La6RuBr10 [P-1] was studied in r2SCAN+rVV10, where its formation enthalpy equals -1.90 eV/atom.
YAgAu4 [F-43m] was studied in r2SCAN, where its formation enthalpy equals -0.45 eV/atom.
Within r2SCAN, RbPdTeO6 [P312] is found to have a formation enthalpy of -0.93 eV/atom.
Within r2SCAN+rVV10, C8H8N8O7 [P-1] is found to have a formation enthalpy of -0.14 eV/atom.
Within r2SCAN, TaNi9As2 [P4/mmm] is found to have a formation enthalpy of -0.18 eV/atom.
Er5Co2Te2 [Cmcm] was studied in r2SCAN, where its formation enthalpy equals -0.79 eV/atom.
Within r2SCAN, MgAg2Ga [Fm-3m] is found to have a formation enthalpy of -0.12 eV/atom.
Within r2SCAN, Y2NiIr [Fm-3m] is found to have a formation enthalpy of -0.63 eV/atom.
Within r2SCAN, La2Ge3 [P-1] is found to have a formation enthalpy of -0.86 eV/atom.
Ba3Ni3Ga8 [Immm] was studied in r2SCAN, where its formation enthalpy equals -0.37 eV/atom.
Sr4Bi4Mn2Nb4O23 [C2/m] was studied in r2SCAN+U, where its formation enthalpy equals -2.58 eV/atom.
Na2NdDyS4 [P2/m] was studied in r2SCAN, where its formation enthalpy equals -2.11 eV/atom.
Within r2SCAN, Ti5TaZn4 [P4/mmm] is found to have a formation enthalpy of -0.17 eV/atom.
Within r2SCAN, LaYO3 [P2_1/m] is found to have a formation enthalpy of -3.68 eV/atom.
Within r2SCAN+U, MgFeV(P2O7)2 [P1] is found to have a formation enthalpy of -2.49 eV/atom.
Ba2Zr3S8 [C2/m] was studied in r2SCAN+rVV10, where its formation enthalpy equals -2.03 eV/atom.
Within r2SCAN+rVV10, C16H22Br2N2 [P-1] is found to have a formation enthalpy of -0.12 eV/atom.
Within r2SCAN, BaCoAgP [P4/nmm] is found to have a formation enthalpy of -0.60 eV/atom.
Pb2SbI [R-3m] was studied in r2SCAN+rVV10, where its formation enthalpy equals -0.33 eV/atom.
MgMn2Si4O12 [C2] was studied in r2SCAN+U, where its formation enthalpy equals -2.79 eV/atom.
Within r2SCAN, BaAg6In12 [R-3m] is found to have a formation enthalpy of -0.10 eV/atom.
Within r2SCAN, YMg4Ru [Cmmm] is found to have a formation enthalpy of -0.13 eV/atom.
BaCu4SbAs2 [P4/mmm] was studied in r2SCAN, where its formation enthalpy equals -0.36 eV/atom.
Within r2SCAN, Na3Zn2PdO6 [C2/m] is found to have a formation enthalpy of -1.35 eV/atom.